DFT results

ordered GeBiIn0.5Ga0.5Se4, isolated sheet; MACE-MPA-0 (machine-learned potential); formation energy -0.36 eV/atom
rhombohedral ordered Mg0.2Cd0.2Zn0.6Se in R3m; PBE+D3(BJ) (remark: doubtful: it includes the strain energy of another functional's geometry); formation energy -0.72 eV/atom
monoclinic NbNaO3 in C2/c; DFT-r2SCAN; formation energy -2.68 eV/atom; vs experimental value: NbNaO3 (Pbcm): formation enthalpy -1315.9 kJ/mol (298 K)
tetragonal Ga3Nb in I4/mmm; DFT-PBE; formation energy -0.32 eV/atom